Computed values

Crystal & Case & Theory & Remark & Result \\
\hline
NH₂/NH-terminated amorphous Si₃N₄ (4.3 NH₂/nm², 4.3 NH/nm²) & reaction N-H* + Ru(EtCp)2 → N-Ru(EtCp)* + EtCpH (Ru(EtCp)2 = bis(ethylcyclopentadienyl)ruthenium) at a full inhibitor layer of hexafluoroacetylacetone (enol) (bound by Hhfac + NH2* → C5HO2F6* + NH3; 1.7 per nm²), less one molecule per cell,, 1.16 nm² cell & HSE06-D3(BJ)//r²SCAN+rVV10 & not checked against measurements; its edge-sharing tetrahedra may be unusually reactive; one patch of a glass that a learned potential made; the slab has a lower form & ΔETS (vs. separated reactants) 1.56 eV; transition-state energy relative to the adsorbed state 2.84 eV; shift of the transition-state energy by the inhibitor, inhibited less uninhibited surface, each at its best site -0.11 eV; reaction energy to the adsorbed products, relative to the separated reactants 0.68 eV; reaction energy between isolated reactants and isolated products 1.76 eV \\
bare copper(111) & reaction Hf(OtBu)4 → C16H35HfO4* + H* (by C-H scission; Hf(OtBu)4 = tetrakis(tert-butoxo)hafnium) at a full inhibitor layer of acetylacetone (enol) (bound by Hacac → C5H7O2* + ½ H2; 2.7 per nm²), 1.48 nm² cell & r²SCAN+rVV10 & not checked against measurements; the inhibitors move aside, over an unknown barrier & ΔETS (vs. separated reactants) 0.73 eV; transition-state energy relative to the adsorbed state 1.49 eV; shift of the transition-state energy by the inhibitor, inhibited less uninhibited surface, each at its best site 1.07 eV; reaction energy to the adsorbed products, relative to the separated reactants -0.13 eV \\
SiO₂ in the amorphous state & reaction Si-O + HF → Si-F + H-O of one molecule with one Si-O bond, mean over 3 typical bonds & r²SCAN on r²SCAN+rVV10 geometries & barely checked against measurements; a learned potential made the glass; probably about 0.2 eV too low, to judge by coupled cluster on molecules & transition state energy ETS (referenced to the free gas and pristine glass) 1.03 eV; activation barrier ΔE‡ referenced to the molecule's most stable precursor state at the bond 1.32 eV \\
bare ruthenium(0001) & reaction Ru(EtCp)2 → C14H17Ru* + H* (by C-H scission; Ru(EtCp)2 = bis(ethylcyclopentadienyl)ruthenium) at a full inhibitor layer of iodoethane (bound by EtI → C2H4* + I* + ½ H2; 2.5 per nm²), 1.57 nm² cell & optB88-vdW//r²SCAN+rVV10 & not checked against measurements; the inhibitors move aside, over an unknown barrier & ΔETS (vs. separated reactants) 0.50 eV; transition-state energy relative to the adsorbed state 1.55 eV; shift of the transition-state energy by the inhibitor, inhibited less uninhibited surface, each at its best site 2.17 eV; reaction energy to the adsorbed products, relative to the separated reactants 0.00 eV \\
clean TiN(100) surface & reaction [C2H3O2]* + Ru(EtCp)(dmpd) → dmpd* + [C2H3O2]Ru(EtCp)* (Ru(EtCp)(dmpd) = (2,4-dimethylpentadienyl)(ethylcyclopentadienyl)ruthenium) at a full inhibitor layer of acetic acid (bound by AcOH → C2H3O2* + ½ H2; 5.6 per nm²), 1.78 nm² cell & optB88-vdW//r²SCAN+rVV10 & not checked against measurements; from a constrained structure, not a true saddle & ΔETS (vs. separated reactants) 4.91 eV \\
bare tungsten(110) & reaction [I]* + Hf(NMe2)4 → NMe2* + [I]Hf(NMe2)3 (Hf(NMe2)4 = tetrakis(dimethylamido)hafnium) at a full inhibitor layer of iodoethane (bound by EtI → C2H4* + I* + ½ H2; 2.7 per nm²), 1.48 nm² cell & optB88-vdW//r²SCAN+rVV10 & not checked against measurements; an unconfirmed saddle & ΔETS (vs. separated reactants) 0.73 eV; transition-state energy relative to the adsorbed state 1.68 eV \\
amorphous HfO2 with 6.7 OH per nm² & reaction [C6H6N]* + Ru(tmm)(CO)3 → [C6H6N]Ru(tmm)(CO)2* + CO (Ru(tmm)(CO)3 = tricarbonyl(trimethylenemethane)ruthenium) at a full inhibitor layer of aniline (bound by aniline + OH* → C6H6N* + H2O; 4.2 per nm²), less one molecule per cell,, 1.19 nm² cell & r²SCAN+rVV10 & not checked against measurements; from a constrained structure, not a true saddle; one patch of a glass that a learned potential made & ΔETS (vs. separated reactants) 1.95 eV; transition-state energy relative to the adsorbed state 2.52 eV \\
bare molybdenum(110) & reaction [C4H9S]* + MoOF4 → F* + [C4H9S]MoOF3* at a full inhibitor layer of butanethiol (bound by BuSH → C4H9S* + ½ H2; 5.9 per nm²), 1.54 nm² cell & optB88-vdW//r²SCAN+rVV10 & not checked against measurements; from a constrained structure, not a true saddle; the top may be a constrained point on the way into the layer & ΔETS (vs. separated reactants) 0.21 eV \\
hydroxylated m-ZrO₂(1̄11) surface (4.5 bridging OH/nm²) & reaction O-H* + HfCl4 → O-HfCl3* + HCl at a full inhibitor layer of acetylacetone (enol) (bound by Hacac + OH* → C5H7O2* + H2O; 3.0 per nm²), 1.33 nm² cell & rev-vdW-DF2//r²SCAN+rVV10 & not checked against measurements; from a constrained structure, not a true saddle & ΔETS (vs. separated reactants) 0.49 eV; transition-state energy relative to the adsorbed state 0.81 eV; shift of the transition-state energy by the inhibitor, inhibited less uninhibited surface, each at its best site 2.45 eV \\
otherwise hydrogen-covered silicon (001)-(2×1) surface with SB steps in the nonrebonded configuration & reaction SiH3CH3(g) → SiH3* + CH3* (dissociative adsorption) at two neighbouring atoms of a step's edge (bare Si and bare Si), 4.73 nm² cell & rev-vdW-DF2//r²SCAN+rVV10 & r2SCAN+rVV10 missed its lab check on barriers; a spin crossing wasn't calculated & relative energy of the transition state (zero = separated reactants) 0.68 eV; reverse activation energy 2.93 eV \\
a-Ta₂O₅ with a surface OH coverage of 4.7 per nm² & reaction O-[C3H9Si]* + Ru(EtCp)2 → O-Ru(EtCp)* + [C3H9Si]EtCp (Ru(EtCp)2 = bis(ethylcyclopentadienyl)ruthenium) at a full inhibitor layer of (dimethylamino)trimethylsilane (bound by SiMe3(NMe2) + H* → SiC3H9* + C2H7N; 3.9 per nm²), less one molecule per cell,, 1.27 nm² cell & r²SCAN+rVV10 & not checked against measurements; a higher saddle may lie on the way; from a constrained structure, not a true saddle; one patch of a glass that a learned potential made; the slab has a lower form & ΔETS (vs. separated reactants) 2.34 eV \\